| formula | symmetry | system | functional | remark | energy of formation [eV] |
|---|---|---|---|---|---|
| Mg3La3TlGa2 | P3 | neutral gallium-on-magnesium antisite defect, 27-atom cell, from the pure elements | LDA | doubtful: it includes the strain energy of another functional's geometry | 0.17 |
| Nb2AlC MAX phase | P63/mmc | neutral native niobium interstitial, 32-atom cell, from the pure elements | PBE | - | 3.09 |
| zinc-blende ZnSe | - | neutral native zinc interstitial, 32-atom cell, Se-rich | PBE+D3 | doubtful: it includes the strain energy of another functional's geometry | 4.44 |
| Na3CaYSe4 | P-43m | neutral calcium-on-sodium antisite defect, 36-atom cell, from the pure elements | PBE | - | 0.15 |
| WMoN2 | P3m1 | neutral nitrogen-site vacancy (next to 1 Mo and 3 W), 36-atom cell, from the pure elements | r2SCAN | - | 1.35 |
| GaAlSb2 | P3m1 | neutral Ga-on-Sb antisite (next to 3 Al and 1 Ga), 36-atom cell, from the pure elements | MACE-MPA-0 (machine-learned potential) | - | 1.19 |
| MgAg2SiS4 | I-4 | neutral silicon-on-sulfur antisite defect, 32-atom cell, from the pure elements | PET-OMat-S (machine-learned potential) | - | 3.42 |
| B1 CdSe | - | neutral selenium-site vacancy, 32-atom cell, Cd-rich | PET-OMAD-S (machine-learned potential) | - | 0.79 |
| YN | P63/mmc | neutral yttrium-site vacancy, 48-atom cell, N-rich | PBEsol | doubtful | 5.60 |
| Si5C3Ge2 | Cm | neutral silicon-on-carbon antisite defect (site 1 of 3), 30-atom cell, from the pure elements | PET-OMat-S (machine-learned potential) | - | 1.44 |
| InAl5As6 | P1 | neutral Li interstitial, 24-atom cell, from the pure elements | r2SCAN | - | 0.59 |
| cubic ZrN | - | neutral boron interstitial, 32-atom cell, Zr-rich | PBEsol | - | 3.93 |
| LaPd2As2 | I4/mmm | neutral palladium-site vacancy, 25-atom cell, from the pure elements | PBEsol | doubtful: it includes the strain energy of another functional's geometry | 0.72 |
| L10 NiCu | P4/mmm | neutral Ni-on-Cu antisite, 32-atom cell, Ni-rich | r2SCAN | doubtful: it includes the strain energy of another functional's geometry | -0.12 |
| In2GaN3 | P3m1 | neutral H interstitial, 36-atom cell, from the pure elements | PBEsol+D3(BJ) | doubtful: it includes the strain energy of another functional's geometry | 0.75 |
| In4TeSe2S | P3m1 | neutral selenium-on-tellurium antisite defect (site 2 of 2), 48-atom cell, from the pure elements | SevenNet-0 (machine-learned potential) | doubtful: it includes the strain energy of another functional's geometry | -0.71 |